DFT results

According to r2SCAN+rVV10 with HSE06 band edges, the C_i defect in α-GeSe (remark: a lower state may be missing) has a lowest stable charge of -2 e.
At the HSE06 level, the Ni_Al defect in YAl3N4 [Cm] (an ordered alloy, on the 2a site with 4 N neighbours at a mean 1.96 Å) (remark: this method missed its lab check) shows a lowest stable charge of -2 e.
At the r2SCAN with HSE06 band edges level, the Ag_Ga defect in GaAs (remark: a further charge may be stable) shows a lowest stable charge of -2 e.
At the r2SCAN+rVV10 with HSE06 band edges level, the Ti_i defect in alpha-GeTe [R3m] (remark: a lower state may be missing; a further charge may be stable; this method missed its lab check) shows a lowest stable charge of 0.00 e.
At the HSE06 level, the Al_Sc defect in cubic Sc2O3 (on the 8a site with 6 O neighbours at a mean 2.12 Å) shows a lowest stable charge of 0.00 e.
At the DD-RSH-CAM level, interstitial O in zinc-blende CdS [F-43m] (remark: a lower state may be missing; a charge may not be stable; this method missed its lab check) shows a lowest stable charge of -2 e.
According to DD-RSH-CAM, the N_i defect in β-Ga2O3 (remark: a lower state may be missing; a charge may not be stable; a further charge may be stable; the guest may have taken a host atom's site; this method missed its lab check) has a lowest stable charge of -3 e.
At the HSE06 level, the Sn_Mo defect in 2H-MoSe2 shows a lowest stable charge of -2 e.
At the DD-RSH-CAM level, interstitial As in 2H-WSe2 [P63/mmc] (remark: a lower state may be missing; this method missed its lab check) shows a lowest stable charge of -1 e.
At the r2SCAN with HSE06 band edges level, the Pt_i defect in MgO (remark: a lower state may be missing; a further charge may be stable) shows a lowest stable charge of 0.00 e.
According to r2SCAN with HSE06 band edges, the Si_i defect in ferroelectric LiTaO3 [R3c] (remark: a lower state may be missing; a further charge may be stable) has a lowest stable charge of 1 e.
At the HSE06 level, the Pt_i defect in hexagonal BN (remark: a lower state may be missing; this method missed its lab check) shows a lowest stable charge of -2 e.
At the HSE06 level, the As_i defect in rhombohedral MoS2 (remark: a lower state may be missing; a further charge may be stable; this method missed its lab check) shows a lowest stable charge of -1 e.
According to HSE06, the Na_In defect in InSb (remark: a further charge may be stable; a charge may not be stable; this method missed its lab check) has a lowest stable charge of -2 e.
At the HSE06 level, the As_N defect in GaAl7N8 [Cm] (an ordered alloy, on the 2a site with 3 Al + 1 Ga neighbours at a mean 1.91 Å) (remark: a further charge may be stable) shows a lowest stable charge of 0.00 e.
At the DD-RSH-CAM level, the N_i defect in monoclinic HfO2 [P2_1/c] (remark: a lower state may be missing; the guest may have taken a host atom's site; a further charge may be stable; this method missed its lab check) shows a lowest stable charge of -3 e.
According to r2SCAN with HSE06 band edges, the Ti_i defect in zinc-blende BAs (remark: a lower state may be missing) has a lowest stable charge of -1 e.
At the DD-RSH-CAM level, the La_Zr defect in HfZrO4 [Cmmm] (remark: a lower state may be missing; a further charge may be stable; this method missed its lab check) shows a lowest stable charge of -1 e.
At the r2SCAN+rVV10 with HSE06 band edges level, the P_i defect in GeAsSe [Pnna] (remark: a lower state may be missing; a further charge may be stable) shows a lowest stable charge of -1 e.
At the r2SCAN+rVV10 with HSE06 band edges level, the W_In defect in InP shows a lowest stable charge of 0.00 e.
According to DD-RSH-CAM, the Al_i defect in cubic Y2O3 [Ia-3] (remark: a lower state may be missing; the carriers may be the host's own; a charge may not be stable; this method missed its lab check) has a lowest stable charge of -1 e.
At the r2SCAN with HSE06 band edges level, the Ar_i defect in zircon (ZrSiO4) (remark: the carriers may be the host's own; a lower state may be missing; a further charge may be stable) shows a lowest stable charge of 0.00 e.
At the r2SCAN+rVV10 with HSE06 band edges level, Sn on Se's site in monoclinic As2Se3 [P21/c] (on the 4e site with 2 As neighbours at a mean 2.41 Å) (remark: a charge may not be stable) shows a lowest stable charge of -2 e.
According to DD-RSH-CAM, the Se_Ge defect in Ge (remark: a further charge may be stable; this method missed its lab check) has a lowest stable charge of 0.00 e.